Simulation summary

HfTiCu, (110) film, thickness of about 11 Å, with substitution of the outermost Cu by Au by HSE06 hybrid DFT -> calculated bandgap 0.0 eV
CsTl2NbTe4 (I-42m, no. 121), (001) surface plane, film thickness 9.0 Å by DFT (PBEsol) -> calculated bandgap 1.6 eV
ScPdAu4 (C2/m, no. 12), (010) surface plane, film thickness 12.9 Å by DFT (PBEsol) -> calculated bandgap 0.0 eV
MgRuO4 (P2/c, no. 13), (001) surface plane, film thickness 5.0 Å by HSE03 -> calculated bandgap 1.0 eV
AgAs2 (P21/c), (001) surface, 15.4 Å film by HSE06 hybrid DFT -> calculated bandgap 0.5 eV
Hf4NiAl (P4/mcc, no. 124), (101) surface plane, film thickness 4.1 Å by r2SCAN meta-GGA -> calculated bandgap 0.0 eV
VW3 (Immm, no. 71) by HSE06 hybrid DFT -> calculated bandgap 0.0 eV
SrBiO3, (11-20) film, film thickness ~12 Å, plane indexed on the ordered lattice by HSE06 hybrid DFT -> calculated bandgap 1.8 eV
Rb2CaSn2Se4 (C2/m), (010) surface, 6.2 Å film by HSE12 (remark: doubtful: the cell's symmetry or starting geometry may have kept it from a lower structure) -> calculated bandgap 2.6 eV
Mg4Pt2InAl (P-6m2), (11-20) surface, 4.5 Å film by HSE06 hybrid DFT -> calculated bandgap 0.0 eV
Hg3STe2 (Imm2, no. 44) by r2SCAN meta-GGA -> calculated bandgap 0.0 eV
Pt2Ni3 (I4/mmm, no. 139), (101) surface plane, film thickness 5.3 Å by HSE06 hybrid DFT -> calculated bandgap 0.0 eV